Computed values

Formula  System  Theory  Remark  Result
solid C2H8ClNOSi (SMILES C[N+]1(C)O[SiH2-]1Cl)  molecular crystal in the P$\bar{1}$ structure, primitive cell of 2 formula units  r2SCAN-D4//rev-vdW-DF2  the same calculation in rev-vdW-DF2 missed its lab check on differences between like compounds; melting and decomposition are ignored; the molecule's bonding changes as it leaves the crystal  log10(p$_{vap}$/Pa) at -50 °C 1.4; log10(p$_{vap}$/Pa) at 0 °C 3.9; log10(p$_{vap}$/Pa) at 25 °C 4.8; log10(p$_{vap}$/Pa) at 50 °C 5.6; T$_{sub}$(P$_{vap}$ = 1 Torr) 236 K
Ir(111) (clean surface)  ordered monolayer of the thiol C18H38S (R-SH → RS* + ½ H2, R = octadecyl), 4.49 molecules per square nanometre, with 2 in the computational cell  rev-vdW-DF2  this kind of calculation missed its lab check  SAM thickness (uncoated surface's top atom to molecules' top atom, H atoms excluded) 19.7 angstrom
amorphous Si2N2O with 1.7 NH2, 3.4 OH and 3.4 NH per nm²  etch step (*NH)2(*O)Si(OH) + HF(g) → (*NH)(*O)SiF(OH) + *NH2 (HF breaking the Si-N back bond, with a neighbouring group of the surface as the proton's relay), at the Si that starts bonded to O at 1.62, O at 1.66, N at 1.70 and N at 1.73 Å, whose 1.70 Å bond breaks, 1.18 nm² cell  rev-vdW-DF2//r2SCAN+rVV10  not checked against measurements; one patch of a glass that a learned potential made; one site of one small amorphous model; the surface is metastable, as it has a lower form  adsorption energy ΔE$_{ads}$ of the unreacted species (more negative = more strongly bound) -0.81 eV; energy of reaction from isolated reactants to product at the most favorable site sampled -1.09 eV
bare TiN(100)  reaction [C4H9S]* + Ru(tmm)(CO)3 → [C4H9S]Ru(tmm)(CO)2* + CO (Ru(tmm)(CO)3 = tricarbonyl(trimethylenemethane)ruthenium) at a full inhibitor layer of butanethiol (bound by BuSH → C4H9S* + ½ H2; 5.6 per nm²), 1.78 nm² cell, gas at 10 Pa  transition-state theory on r2SCAN+rVV10  not checked against measurements; from a constrained structure, not a true saddle; the reference layer relaxed to a lower form; with estimated vibrations  log10 of the reaction probability per surface collision at 250 °C -52.5
adsorbate-free Si(100) with buckled Si-Si dimers in a p(2×2) arrangement  C atom (in C2F3O2; bonded to 2 O and C, and to Si of the surface) of reacted CF3COOH (split into C2F3O2 (on Si) and H (on Si)), adsorbed at a surface density of 0.85 × 10¹⁴ per cm²  PBEsol ΔSCF on r2SCAN+rVV10 geometries  not checked against measurements; other products may be lower  C 1s binding energy shift relative to C bonded to 2 O and C in gas-phase CF$_3$COOH -4.18 eV
periclase (magnesium oxide)  pair made of a Mg vacancy and a Mg vacancy, charge -2, spin 1, about D2h symmetry, nucleus: O with 4 Mg at 2.04 to 2.11 Å, with the most spin, mean of 2 alike  HSE06 hybrid DFT  -  local p-channel spin population (PAW-sphere projection) 0.657 electrons
gaseous In(OAc)2⁻  singlet, anion of: bis(acetato)indium  ωB97X-D3(BJ)  -  zero-point vibrational energy (ZPVE) 2.742 eV
surface reaction Al(CH$_3$)$_2$(ads) + WOF$_4$(ads) → Al(CH$_3$)$_2$F(ads) + WOF$_3$(ads) on W(110)  -  harmonic transition-state theory on rev-vdW-DF2  this method missed its lab check on barriers; only an estimate, as no saddle converged  200 °C forward rate constant per site at unit coverages, log10(k/s⁻¹) 12.7; 300 °C forward rate constant per site at unit coverages, log10(k/s⁻¹) 12.7; 400 °C forward rate constant per site at unit coverages, log10(k/s⁻¹) 12.7